First-principles data

According to PET-OMAD-S (machine-learned potential), CaCu₂Mg₂ (Cmc2₁, #36) has a formation energy of -0.1 eV per atom. At the DFT-PBEsol level, the Fe_Co defect (13-fold site) in Co₂Ti₃ (P4/mmm, #123) (1 out of 16) shows an a of 2.942 Å, a lattice constant c of 15.49 Å, a mean distance between the dopant and its 13 nearest neighbours of 2.690 Å and a relative variation of the volume per atom of -0.005 %. According to HSEsol+SOC, a (100) slab of AgF₆V (C2/m, #12) (slab thickness = 7.8 Å) has a theoretical minimum direct band gap of 2.271 eV. According to hybrid DFT (HSE06), a (101̄0) slab of Au₃Ni₂PdSn₆ (P3̄m1, #164) (slab thickness = 10.7 Å) has a DOS within ~0.2 eV of E_F of 0.392 states/eV per atom. According to DFT-PBEsol, the neutral Vac_C defect in CHfN₃Zr₃ (P4mm, #99) (supercell size: 32 atoms, reference: pure elements) has a ΔE_f of 1.4 eV. According to r²SCAN+rVV10, Zr substituting for Fe (site 1 of 2) in Fe3O4 (Amm2) (1 in 18) has a DOS within ~0.4 eV of E_F of 0.309 states/eV per atom, an electron spin polarization in an energy window around E_F of -18.75 %, a net μ_spin per cell of 4.588 μ_B and a highest spin moment of any atom of 3.834 μ_B. According to HISS, a (100) slab of La₄Se₃Sn (I4/mmm, #139) (slab thickness = 12.3 Å) has a work function Φ of 2.7 eV. At the DFT (r2SCAN) level, a (112̄0) slab of IrNi₂Sb₆ (P3̄1m, #162) (slab thickness = 9.9 Å) shows a mean nearest-neighbour distance of 2.517 Å, a height difference between the highest and lowest nuclei in the film of 8.844 Å and a minimum distance between any two atoms of 2.448 Å. According to r²SCAN+D3(BJ), the neutral Vac_Zn defect in Ru₂WZn (Fm3̄m, #225) (supercell size: 32 atoms, reference: pure elements) has a ΔE_f of 2.3 eV. At the SevenNet-0 (machine-learned potential) level, the Hf_Zr defect (site 3 of 3) in CNNbZr (P3m1, #156) (1 out of 12) shows a ΔE_sub of -0.3 eV. At the HISS level, the (001) surface of Ru2CoAl2 (I4/mmm) (14.0 Å film) shows a DOS within ~0.2 eV of E_F of 0.243 states/eV per atom, an electron spin polarization in an energy window around E_F of 10.62 % and a highest spin moment of any atom of 2.424 μ_B. At the AM05 level, the (10-10) surface of MgLaAu2Zn2 (P-3m1) (11.6 Å film) (remark: doubtful: it includes the strain energy of another functional's geometry) shows a specific surface energy of 1.5 J m⁻². At the PET-OMat-S (machine-learned potential) level, a (001) slab of AgCo₄Se₈ (F4̄3m, #216) (slab thickness = 5.0 Å) shows a specific surface energy of 0.2 J m⁻². At the hybrid DFT (HSE06) level, a (001) slab of CuMoO₄-III (slab thickness = 17.4 Å) (remark: not the ground state; doubtful: two programs disagree under PBEsol) shows a net spin moment of 0.2 μB per atom. According to r²SCAN+SOC, a (100) slab of Ag₂BaIn₂ (P4/nmm, #129) (slab thickness = 9.5 Å) has a DOS within ~0.2 eV of E_F of 0.726 states/eV per atom. At the optB88-vdW level, the (001) surface of TiFeP (Pnma) (13.4 Å film) shows a work function Φ of 3.6 eV. At the DFT-PBEsol level, the Cr_Mo defect (15-fold site) in B₃Mo₃Ni (Cmcm, #63) (1 out of 18) shows a ΔE_sub of 0.4 eV. At the DFT (r2SCAN) level, the neutral Sn_Ge defect in GeSi₂Sn₃ (I4̄m2, #119) (30-atom simulation cell) shows an average outward displacement of the defect's nearest neighbors of 0.128 Å and a max. displacement of host atoms of 0.128 Å. According to MACE-MPA-0 (machine-learned potential), In3Ga2Te5 (C2/m) has a min. optical phonon freq. at Γ (imag. as negative) of 32.21 cm-1. At the DFT (r2SCAN) level, a (001) slab of HfMgSb (P4/nmm, #129) (slab thickness = 22.0 Å) shows a specific surface energy of 0.6 J m⁻². At the r²SCAN+rVV10 level, CuNi₃Ti₁₂ (I4/mmm, #139) shows a theoretical band gap of 0.0 eV. At the DFT-PBEsol level, the neutral Al_Ag defect (next to 9 Ag and 3 Al) in Ag₃Al (C2/c, #15) (32-atom cell, Ag-rich growth conditions) (remark: doubtful) shows a ΔE_f of 0.2 eV. At the PET-OMAD-S (machine-learned potential) level, Sc2SiSe (Cmcm) shows a volume of 19 Å^3/atom. According to rev-vdW-DF2, the As_Ge defect (site 3 of 3) in Ge₃Si₈Sn₃ (R3m, #160) (1 out of 9) (remark: doubtful: it includes the strain energy of another functional's geometry) has a ΔE_sub of 0.6 eV.